DFT results

crystal	symmetry	theory	remark	net magnetic moment [μB/atom]
tetragonal Cu₁₆Cd₇PtO₃₂	I-4, tetragonal	r2SCAN+U	-	0.00
orthorhombic NiSO₄ (nickel(II) sulfate)	Cmcm, orthorhombic	r2SCAN+U+rVV10	-	0.00
hexagonal BaMo₃Se₃	P6₃/m, hexagonal	DFT-r2SCAN	-	0.00
Hf3Co8In	P3m1	DFT-r2SCAN	-	0.87
orthorhombic ScTaO₄ (scandium tantalate)	Pbcn, orthorhombic	DFT-r2SCAN	-	0.00
monoclinic ZrNb₅C₆	C2/m, monoclinic	DFT (LDA)	-	0.00
orthorhombic TbTeI	Pmmn, orthorhombic	HSE06+D3	4f moments left out	0.00
orthorhombic Sc₃Mn₄Ge₄	Immm, orthorhombic	DFT-r2SCAN	-	0.00